Computed values

r2SCAN+rVV10 gives TiW17Se36 (P-6m2, no. 187) a G of 36 GPa and a modulus of elasticity in tension of 89 GPa.